Simulation summary

- Cs2PoAt6 (Fm-3m): TASK calculated bandgap 1.8 eV
- zincblende magnesium selenide: DFT-LDA calculated largest E_g near the Fermi energy 2.562 eV, calculated E_gap (HOMO-LUMO) 2.562 eV; vs measured: band gap 4.05 eV (zinc blende, 300 K)
- Sr2IrAuC (P4/mmm), B_C center, sublattice concentration 1/6: DFT (PBEsol) substitution energy E_sub 0.8 eV
- VNi3 (Pmmn), (0 0 1) slab, 8.7 Å thick film: DFT-LDA electron work function 5.2 eV
- Co3PdNi2 (P3m1), (11-20) surface, 3.8 Å film: hybrid DFT (HSE06) (remark: doubtful: it includes the strain energy of another functional's geometry) specific surface energy 1.4 J/m^2
- ScAgSe2 (P212121), (1 0 0) slab, 7.9 Å thick film: hybrid DFT (HSE06) mean nearest-neighbour distance 2.629 Å, slab thickness between the outermost nuclei 6.472 Å, shortest nearest-neighbor distance 2.545 Å
- Pb3Se2Br2 (P-1): evGW@r2SCAN calculated bandgap 1.8 eV; vs measured: Pb3Se2Br2 (cubic): band gap 1.48 eV
- HfZr6In (P-6m2), neutral Ne_i center, 24-atom supercell: SOGGA mean density of states in a window of roughly ±0.4 eV centred on E_F 0.985 states/eV per atom
- PtPdNi2 (R3m), (11-20) surface, 6.7 Å film: hybrid DFT (HSE06) calculated bandgap 0.0 eV
- Nb8Al (Fmmm), Zr_Nb center (next to 2 Al and 12 Nb), 12.5% Zr-doped: DFT (r2SCAN) mean density of states in a window of roughly ±0.4 eV centred on E_F 1.052 states/eV per atom
- MgRuCoSi (F-43m), (110) surface, 6.2 Å film: DFT (r2SCAN) calculated bandgap 0.0 eV
- MgTiNi (P4/nmm): DFT (r2SCAN) a-axis length 3.006 Å, c-axis lattice parameter 10.37 Å, crystallographic density D_x 4.637 g cm⁻³, mean nearest-neighbour distance 2.588 Å, shortest nearest-neighbor distance 2.527 Å
- Au3Ag3Al2 (P-62m): EAM (force field) atomic volume 17 Å³/atom
- Pt2Ag5 (C2/m): EAM (force field) atomic volume 16 Å³/atom
- Ti2Cr2AlC3 MAX phase: PBEsol+DMFT largest persistent d-electron local moment in the paramagnet 0.625 μB, largest instantaneous d-shell moment m_inst 2.003 μB
- IrCo5 (P-62m): DFT (r2SCAN) mean density of states in a window of roughly ±0.2 eV centred on E_F 0.748 states/eV per atom, degree of spin polarisation around E_F -64.60 %, maximum local spin moment 1.933 μB
- MgHg4STe2Se2 (Pm): N12 (remark: doubtful: it includes the strain energy of another functional's geometry) mixing enthalpy with respect to R3m MgHg4SSe4 and R3m MgHg4STe4 6.931 meV atom⁻¹
- InAlSbAs (P3m1), (11-20) slab, 8.6 Å thick film: hybrid DFT (HSE06) electron affinity 3.7 eV
- MnAsSe4 (C2/m), sheet, 2 layers: r2SCAN+rVV10 electron work function 5.7 eV
- SrTl2O2 (R-3m): rVV10 ΔH_f -1.6 eV/atom
- La2IrPd (Fm-3m), (1 1 0) slab, 7.6 Å thick film: rev-vdW-DF2 (remark: doubtful: it includes the strain energy of another functional's geometry) specific surface energy 1.1 J/m^2
- ZrMoO4 (I41/amd), (110) surface, 3.5 Å film: DFT (r2SCAN) electron affinity 2.9 eV
- Ti4IrRh (P4/mmm), neutral Vac_Ti center (next to 1 Ir, 4 Rh and 9 Ti), 24-atom supercell: DFT-LDA mean density of states in a window of roughly ±0.4 eV centred on E_F 0.876 states/eV per atom
- rock-salt YSe (Fm-3m), (001) surface, 11.4 Å film: DFT (PBEsol) specific surface energy 0.5 J/m^2
- CaOBr (C2/m): DFT-LDA (remark: doubtful) reciprocal of the direction-averaged inverse hole effective mass 1.134 m0
- Fe6Pt5Ni (Immm): PET-OMat-S (machine-learned potential) atomic volume 14 Å³/atom
- ScHfAg (Pnma): hybrid DFT (HSE06) (remark: doubtful: it includes the strain energy of another functional's geometry) ΔH_f -0.1 eV/atom
- ZrTiGe2O8 (Cm), neutral H interstitial, 36-atom cell: DFT (r2SCAN) calculated largest E_g near the Fermi energy 3.382 eV, calculated E_gap (HOMO-LUMO) 0.195 eV
- FrLi2As, (010)-oriented film, thickness t ≈ 14 Å (ordered-cell indices), Ag substitution at the outermost Li sites: HSEsol valence band maximum below the vacuum level 3.3 eV
- HfTiSnS6 (R3): r2SCAN+D3(BJ) ΔH_f -1.3 eV/atom
- Fe5CoNi4 (P4/mmm): PBEsol+DMFT largest persistent d-electron local moment in the paramagnet 2.067 μB, largest instantaneous d-shell moment m_inst 2.492 μB
- ZnCdMnNbO6 (P1): DFT (r2SCAN) (remark: doubtful) electron effective mass m* 1.05 m0